Calculated properties

- CdI2-type SiS₂, Cr_Si center: r2SCAN+rVV10, against HSE06's band edges depth of the donor charge transition level from the CBM 1.97 eV, acceptor CTL w.r.t. VBM 0.75 eV, ionization energy of the deepest defect level, measured from the nearer band edge 0.75 eV